Simulation summary

According to binary-encounter-Bethe (BEB) theory on G0W0 levels//ωB97X-D3(BJ), gaseous NbCl5(OMe2) (name: pentachloro(dimethyl ether)niobium) (remark: not checked against measurements) has a maximum total electron-impact ionization cross section of 29.9 Å² and a peak position of the electron-impact ionization cross section of 71 eV.
At the binary-encounter-Bethe (BEB) theory on Hartree-Fock orbitals with an ωB97M-V threshold level, gaseous V(tBu)Cl3 (name: (tert-butyl)trichlorovanadium) (remark: not checked against measurements) shows a maximum total electron-impact ionization cross section of 21.7 Å² and a peak position of the electron-impact ionization cross section of 76 eV.
At the binary-encounter-Bethe (BEB) theory on G0W0 levels//ωB97X-D3(BJ) level, gaseous TaHCl (name: chlorohydridotantalum) (remark: not checked against measurements; a ground state's spin is unsure) shows a maximum total electron-impact ionization cross section of 10.3 Å² and a peak position of the electron-impact ionization cross section of 60 eV.
At the binary-encounter-Bethe (BEB) theory on Hartree-Fock orbitals with an ωB97M-V threshold level, gaseous ZnF(OH) (name: fluoro(hydroxo)zinc) (remark: this method missed its lab check) shows a maximum total electron-impact ionization cross section of 5.43 Å².
According to binary-encounter-Bethe (BEB) theory on G0W0 levels//ωB97X-D3(BJ), gaseous Mo(NCMe) (name: (acetonitrile)molybdenum) (remark: not checked against measurements) has a maximum total electron-impact ionization cross section of 14.7 Å² and a peak position of the electron-impact ionization cross section of 67 eV.
According to binary-encounter-Bethe (BEB) theory on G0W0 levels//ωB97X-D3(BJ), gaseous GaMe(OEt) (name: ethoxo(methyl)gallium) (remark: this method missed its lab check) has a maximum total electron-impact ionization cross section of 14.4 Å².
According to binary-encounter-Bethe (BEB) theory on G0W0 levels//ωB97X-D3(BJ), gaseous CrOF (name: fluorooxochromium) (remark: not checked against measurements) has a maximum total electron-impact ionization cross section of 6.40 Å² and a peak position of the electron-impact ionization cross section of 106 eV.
At the binary-encounter-Bethe (BEB) theory on G0W0 levels//ωB97X-D3(BJ) level, gaseous ZnMeEt (name: ethyl(methyl)zinc) (remark: this method missed its lab check) shows a maximum total electron-impact ionization cross section of 12.6 Å².
At the binary-encounter-Bethe (BEB) theory on Hartree-Fock orbitals with an ωB97M-V threshold level, gaseous S(OiPr)2 (name: diisopropoxosulfur) (remark: this method missed its lab check) shows a maximum total electron-impact ionization cross section of 21.5 Å².
According to binary-encounter-Bethe (BEB) theory on G0W0 levels//ωB97X-D3(BJ), gaseous Ru(PhEt) (name: (ethylbenzene)ruthenium) (remark: not checked against measurements) has a maximum total electron-impact ionization cross section of 30.1 Å² and a peak position of the electron-impact ionization cross section of 68 eV.
According to binary-encounter-Bethe (BEB) theory on Hartree-Fock orbitals with an ωB97M-V threshold, gaseous GaMe(NMe2)2 (name: bis(dimethylamido)(methyl)gallium) (remark: this method missed its lab check) has a maximum total electron-impact ionization cross section of 21.4 Å².
At the binary-encounter-Bethe (BEB) theory on G0W0 levels//ωB97X-D3(BJ) level, gaseous InMe(NHtBu) (name: (tert-butylamido)(methyl)indium) (remark: this method missed its lab check) shows a maximum total electron-impact ionization cross section of 22.8 Å².